Calculated properties

With r2SCAN, we obtain for ordered Ga₀.₇₅Al₀.₂₅N [Pm] (external pressure of 16 GPa) a hole mass (harmonic mean over directions) of 0.566 m_e. With PBE, we obtain for ordered Mg₀.₅Zn₀.₅Se [P3m1] (under uniaxial strain of +1.5% in the [11-20] direction) a hole mass (harmonic mean over directions) of 0.346 m_e, an energy relative to the unstrained cell of 0.912 meV/atom and a uniaxial stress, positive in tension of 0.800 GPa. Calculations on Cd₇SeSTe₅ [Cm] with WC yield a hole mass (harmonic mean over directions) of 0.146 m_e. With PBEsol, we obtain for ZnCd₄Mg₂Se₇ [R3m] (under uniaxial strain of +1% in the [0001] direction) a hole mass (harmonic mean over directions) of 0.294 m_e, an energy relative to the unstrained cell of 0.466 meV/atom and a uniaxial stress, positive in tension of 0.637 GPa. With PBE, we obtain for LiAgCl₂ [R-3m] a hole mass (harmonic mean over directions) of 1.074 m_e. With PBE, we obtain for lutetium scandate (LuScO₃) [C2/m] (remark: doubtful) a hole mass (harmonic mean over directions) of 1.162 m_e. With r2SCAN, we obtain for Mo2S3Se [P3m1] a hole mass (harmonic mean over directions) of 0.735 m_e. With PBEsol, we obtain for Nb₂Pd₃Se₈ [Pbam] (remark: doubtful) a hole mass (harmonic mean over directions) of 0.813 m_e. With GLLB-SC, we obtain for a free-standing 2D crystal of germanium monosulfide (GeS) (uniaxial strain of +1.6% in the sheet plane, transverse to the shortest primitive vector) a hole mass (harmonic mean over directions) of 0.223 m_e. Calculations on defect chalcopyrite CdAl2Te4 [I-4] (+3% biaxial strain in the (001) plane, other dimensions held) with RPBE+D3 yield a hole mass (harmonic mean over directions) of 0.338 m_e. With PBEsol, we obtain for ordered PbHf₀.₅Zr₀.₅O₃ [I4/m] a hole mass (harmonic mean over directions) of 0.733 m_e. Calculations on a free-standing 2D crystal of GeCrTe₃ (+2.4% equibiaxial in-plane strain) with LDA yield a hole mass (harmonic mean over directions) of 0.238 m_e and a largest spin moment on one atom of 2.869 μB. Calculations on ScIn2N3 [P3m1] with r2SCAN (remark: doubtful) yield a hole mass (harmonic mean over directions) of 0.737 m_e. With LDA, we obtain for ordered ScGa₀.₅Al₀.₅O₃ [Cm] (lattice parameters set to In₂GaAlO₆ values) (remark: doubtful) a hole mass (harmonic mean over directions) of 2.626 m_e. With LDA, we obtain for ordered In₀.₅Ga₀.₅S₀.₅Se₀.₅ [P-6m2] a hole mass (harmonic mean over directions) of 0.369 m_e. Calculations on AlGa₂N₃ [P3m1] ((0001) in-plane biaxial strain of +1.5%, no out-of-plane cell relaxation) with PBE yield a hole mass (harmonic mean over directions) of 0.601 m_e, an energy relative to the unstrained cell of 7.021 meV/atom and a mean in-plane stress, positive in tension of 6.460 GPa. With mBJ, we obtain for ordered InAs₀.₂₅P₀.₇₅ [Cc] a hole mass (harmonic mean over directions) of 0.237 m_e. With revTPSS, we obtain for ZrAl₂SrO₆ [R32] (external pressure of 16 GPa) (remark: doubtful) a hole mass (harmonic mean over directions) of 1.043 m_e. With PBE, we obtain for SnHfO₄ [P2/c] ((010) in-plane biaxial strain of -2.4%) (remark: doubtful) a hole mass (harmonic mean over directions) of 3.284 m_e. With r2SCAN, we obtain for ordered Ge₀.₅Si₀.₅O₂ [Cmmm] (under uniaxial strain of +1% in the [100] direction) a hole mass (harmonic mean over directions) of 1.286 m_e, an energy relative to the unstrained cell of 1.185 meV/atom and a uniaxial stress, positive in tension of 5.016 GPa. With GFN1-xTB (tight binding), we obtain for a free-standing 2D crystal of ordered W₀.₅Mo₀.₅Se₂ a hole mass (harmonic mean over directions) of 0.956 m_e. Calculations on NbVO5 [Cm] (+6.75% shear strain between [010] and [100]) with r2SCAN (remark: doubtful) yield a hole mass (harmonic mean over directions) of 1.979 m_e. Calculations on Sn₂ZrBa₃O₉ [Cmmm] (lattice parameters set to Ba₃ZrTi₂O₉ values) with PBEsol (remark: doubtful) yield a hole mass (harmonic mean over directions) of 1.366 m_e. Calculations on GaB₃N₂P₂ [Imm2] with PBE+D3(BJ) (remark: doubtful) yield a hole mass (harmonic mean over directions) of 0.470 m_e. Calculations on boron nitride (BN) [P-6m2] ((0001) in-plane biaxial strain of +3%) with rev-vdW-DF2 (remark: doubtful) yield a hole mass (harmonic mean over directions) of 0.959 m_e. Calculations on BaNCTeCl [P2₁/m] ((100) in-plane biaxial strain of -1.2%) with PBE (remark: doubtful) yield a hole mass (harmonic mean over directions) of 1.690 m_e. With PBE, we obtain for a free-standing 2D crystal of ordered W₀.₇₅Mo₀.₂₅S₁.₇₅Te₀.₂₅ (+2.4% equibiaxial in-plane strain) a hole mass (harmonic mean over directions) of 1.812 m_e, an energy relative to the unstrained cell of 16.01 meV/atom and a mean in-plane stress, positive in tension of 3.497 N/m. With LDA, we obtain for LN (LiNbO₃) [C2/m] (under uniaxial strain of +1% in the [010] direction) (remark: doubtful) a hole mass (harmonic mean over directions) of 1.394 m_e. With LDA, we obtain for VCl2 [C2/m] (-1% biaxial strain in the (001) plane) (remark: doubtful) a hole mass (harmonic mean over directions) of 2.333 m_e. Calculations on GeO2 [C2221] with GLLB-SC (remark: doubtful) yield a hole mass (harmonic mean over directions) of 4.721 m_e. With PBE, we obtain for ordered Ba₀.₅Sr₀.₅HfO₃ [P4/mmm] (remark: doubtful) a hole mass (harmonic mean over directions) of 1.163 m_e. Calculations on Al₂BeP₂S [P-6m2] with r2SCAN yield a hole mass (harmonic mean over directions) of 0.418 m_e.